Simulation summary

With DFT (PBEsol), we obtain for RuRh in R-3m, rhombohedral (-2.25% biaxial strain in the (11-20) plane) a Fermi velocity averaged over the Fermi surface of 6.164 10⁵ m/s.
With r2SCAN meta-GGA, we obtain for CsRbO in F-43m (remark: without LO-TO splitting) a highest Γ-point phonon frequency of 152 1/cm.